Computed values

compound & system & functional & remark & additional s electron count in the atom's sphere compared with its defect-free value \\
\hline
a-InGaZnO4 (low density, 5.53 g/cc) & Ga atom (with a share of the trapped electrons; neighbours O at 1.86, 1.87 and 1.89 Å; nearest metal Zn at 2.50 Å; 1.62 Å from the defect) at an O vacancy (charge 0; the missing O was bonded to 2 In, 1 Ga and 1 Zn; nearest metals Zn at 1.5 Å, Ga at 1.6 Å, In at 2.3 Å, In at 2.6 Å and Zn at 3.8 Å) & r2SCAN & a learned potential made the glass & 0.05 \\